tetragonal Zn<sub>6</sub>CoLa (space group P4/mmm)
functional: r2SCAN+SOC
remark: not the ground state
density of states within about 0.2 eV of the Fermi level: 0.535 states/eV per atom
largest spin moment on one atom: 1.733 μB
largest orbital moment on one atom, in size: 0.069 μB

rhombohedral Al<sub>2</sub>Cu<sub>3</sub>AgNi<sub>2</sub> (space group R3m)
functional: optB88-vdW
density of states within about 0.2 eV of the Fermi level: 0.385 states/eV per atom